Calculated properties

Formula & Symmetry & System & Functional & Result \\
\hline
Al$_2$Ru$_3$B$_2$ & No. 65 & - & TM & mean atomic volume 11.1 Å3/atom \\
Ac$_2$ZnO$_4$ & No. 139 & - & r2SCANh & calculated E$_g$ 2.14 eV \\
ordered Al$_{0.625}$Ga$_{0.375}$Sb$_{0.5}$As$_{0.5}$ & No. 8 & - & HSE & conduction-band effective mass 0.20 m_e \\
Pt$_3$SnTe$_8$ & No. 164 & - & GGA-PBEsol & mean atomic volume 25.4 Å3/atom \\
Ga$_2$SSe$_2$ & No. 9 & - & PET-OMat-S (machine-learned potential) & polycrystalline shear modulus in the Voigt-Reuss-Hill approximation 18.18 GPa; modulus of elasticity (Hill average) 43.78 GPa; VRH Poisson's ratio 0.204; aggregate compressional wave velocity V$_P$ 3.368 km/s; shear sound speed (polycrystalline) 2.054 km/s; Debye temperature from elastic wave velocities 229.8 K \\
MnAl & P4/mmm & +3% uniaxial strain along [110], other dimensions held & r²SCAN & total magnetic moment per atom 1.35 μB/atom \\
ordered Zn$_{0.5}$Cd$_{0.5}$S$_{0.5}$Se$_{0.25}$Te$_{0.25}$ & No. 5 & - & Stillinger-Weber (force field) & mean atomic volume 25.1 Å3/atom \\
Ga$_6$Rh$_5$Mn & No. 71 & with the lattice vectors of MnCo$_5$Ga$_6$ & HSE & calculated E$_g$ 0.00 eV \\